Crystal; Symmetry; System; Theory; Result
orthorhombic Ti4Ru3Al; Pmmm; -; WC; density of states within about 0.2 eV of the Fermi energy 0.492 states/eV per atom
orthorhombic Sc3Ru2Cu; Cmmm; -; WC; density of states within about 0.2 eV of the Fermi energy 0.448 states/eV per atom
Y2ZrScP2; Immm; -; PBEsol; "density of states within about 0.2 eV of the Fermi energy 1.065 states/eV per atom; G_Hill 61.13 GPa; Young's modulus (Voigt–Reuss–Hill average) 152.1 GPa; Poisson's ratio (Hill) 0.244; longitudinal sound velocity vl (polycrystalline) 5.898 km/s; polycrystalline transverse sound velocity 3.434 km/s"
orthorhombic Mo5Pt; Cmmm; keeping the V5Pt lattice; AM05; density of states within about 0.2 eV of the Fermi energy 0.950 states/eV per atom
MoS3; Imma; -1% biaxial strain in the (001) plane; r2SCAN-L; density of states within about 0.2 eV of the Fermi energy 0.723 states/eV per atom
trigonal Nb4V2Mo3; P-3m1; -; PBEsol; "density of states within about 0.2 eV of the Fermi energy 0.960 states/eV per atom; G_Hill 51.98 GPa; Young's modulus (Voigt–Reuss–Hill average) 144.4 GPa; elastic constant C11 275.7 GPa; elastic constant C12 180.1 GPa; elastic constant C13 184.0 GPa"
cubic V2CrFe; Fm-3m; -; r²SCAN; "density of states within about 0.2 eV of the Fermi energy 0.345 states/eV per atom; average Fermi velocity 3.314 10⁵ m/s"
rhombohedral LaCuGa2; R-3m; -; LDA; "density of states within about 0.2 eV of the Fermi energy 0.536 states/eV per atom; average Fermi velocity 4.839 10⁵ m/s"
tetragonal Au2NiIn; I-4m2; keeping the Au2AgIn lattice; PBEsol; "density of states within about 0.2 eV of the Fermi energy 0.493 states/eV per atom; average Fermi velocity 6.431 10⁵ m/s; max. atomic spin moment ms 0.000 Bohr magnetons; Drude ħω_p (rms average over x, y and z) 5.738 eV; intraband plasma frequency ωp (E ∥ ab) 5.117 eV; c-axis Drude plasma frequency 6.811 eV"
1T-NbSe2; P-3m1; +5.4% shear, axes [11-20] and [0001]; LDA; "density of states within about 0.2 eV of the Fermi energy 0.641 states/eV per atom; average Fermi velocity 4.333 10⁵ m/s"
TiTa2Ru; I4/mmm; -; PBEsol; "density of states within about 0.2 eV of the Fermi energy 0.676 states/eV per atom; G_Hill 89.96 GPa; Young's modulus (Voigt–Reuss–Hill average) 236.8 GPa; elastic constant C11 345.4 GPa; elastic constant C12 165.4 GPa; elastic constant C13 156.7 GPa"
L11 PtCu; R-3m; ε_biax = +3% in the (11-20) plane; r²SCAN; "density of states within about 0.2 eV of the Fermi energy 0.411 states/eV per atom; average Fermi velocity 7.944 10⁵ m/s; energy difference ΔE with respect to the unstrained lattice 27.44 meV atom⁻¹; half-trace of the in-plane stress tensor (compression negative) 10.28 GPa"